Computed values

crystal & space group & functional & remark & result \\
\hline
tetragonal Li$_2$BaGeSe$_4$ & I$\bar{4}$2m, no. 121 & r2SCAN meta-GGA & without LO-TO splitting & ω$_{max}$(Γ) 305 1/cm \\
orthorhombic LiBeB$_4$N$_5$ & Cmcm, no. 63 & G0W0 with the Bethe-Salpeter equation (from r²SCAN) & estimated for the indirect exciton, with the direct one at 5.45 eV & calculated G0W0+BSE optical gap 5.27 eV \\
rhombohedral Sb$_3$O$_3$(BO$_3$) & R3, no. 146 & r²SCAN+rVV10 & - & ω$_{max}$(Γ) without LO-TO splitting 1221 1/cm; position of the strongest Raman peak between 120 and 400 cm⁻¹ 380 1/cm; Raman scattering efficiency of the strongest peak in the 120–400 cm⁻¹ range 285.0 10⁻⁹ per cm and steradian; differential Raman cross-section per unit volume summed over all non-LO lines between 120 and 400 cm⁻¹ 865.4 10⁻⁹ per cm and steradian; peak area of the strongest Raman mode in the 120–400 cm⁻¹ region normalized to the area of the entire spectrum 24 % \\
tetragonal ThOs$_2$Ge$_2$ & I4/mmm, no. 139 & r2SCAN meta-GGA & - & net magnetic moment μ 0.0 μB/atom \\
trigonal AlSbI & P$\bar{3}$m1, no. 164 & HSE06 hybrid DFT & - & calculated E$_g$ 1.5 eV \\
B20 NiSi & - & r2SCAN meta-GGA & - & net magnetic moment μ 0.0 μB/atom \\
rhombohedral Na$_3$PO$_3$Se & R3c, no. 161 & r²SCAN+rVV10 & - & mean atomic volume 15 Å³/atom \\
ZrIn3 & I4/mmm & r2SCAN meta-GGA & - & net magnetic moment μ 0.0 μB/atom \\